Computed values

VSn in P6/mmm | PBEsol | theoretical band-gap energy: 0.00 eV
Pb2SnSiAs4 in I-4 | r2SCAN | me*: 0.48 m0
InGaPAs in Pmm2 | PET-OMAD-S (machine-learned potential) | ΔHf: -0.25 eV atom⁻¹
ZnFeSb in P4/nmm, lattice fixed to that of CuFeSb | PBEsol | mean density of states in a window of roughly ±0.2 eV centred on EF: 0.925 states/eV per atom | near-EF spin polarization: -58.17 % | largest single-site spin moment (m_max): 0.478 μB
AgAuCuPSe₄ in I-4 | LDA (remark: doubtful: the cell and its end members may not have kept one structure) | ΔH_mix relative to Ag₂CuPSe₄ (I-4) and Au₂CuPSe₄ (I-4): -0.056 meV atom⁻¹
Cu in R-3m | r2SCAN | ρph(300 K) in the ab plane: 1.990 μΩ·cm | c-axis resistivity due to electron-phonon scattering at 300 K: 1.870 μΩ·cm | e-ph coupling constant: 0.136 | mean free path le of conduction electrons at 300 K: 37.15 nm [experiment: Cu (Fm-3m): resistivity 1.68 μΩ cm (bulk), electron–phonon coupling constant 0.13 (tunnelling); Cu (fcc, Fm-3m): resistivity 1.7 μΩ cm (293 K)]
CoPdAs in F-43m | SOGGA | ΔHf: -0.17 eV atom⁻¹
In₄NP₂As in R3m, at 4 gigapascals | r2SCAN | mean density of states in a window of roughly ±0.2 eV centred on EF: 0.063 states/eV per atom
RuAg₄ in R-3m | optB88-vdW | volume: 16.7 A^3/atom
Sb₂GaN₂As in P3m1 | HSE06 | theoretical smallest direct gap: 1.132 eV | VRH shear modulus G: 23.65 GPa | modulus of elasticity (Hill average): 64.77 GPa | elastic stiffness constant C11: 128.1 GPa | elastic stiffness constant C12: 114.5 GPa | elastic stiffness constant C13: 33.26 GPa
AgInCl₃Br in P1 | PBEsol | theoretical smallest direct gap: 2.344 eV
ScGa₂ in P6/mmm | r2SCAN | mean density of states in a window of roughly ±0.2 eV centred on EF: 0.368 states/eV per atom | average Fermi velocity: 6.310 10⁵ m/s